DFT results

crystal  symmetry  functional  shortest Si–S distance [angstrom]  shortest Cu–S distance [angstrom]  shortest Si–Se distance [angstrom]  shortest Hg–S distance [angstrom]
Cu2HgSiSe3S  No. 8  r²SCAN  2.15  2.27  2.30  2.65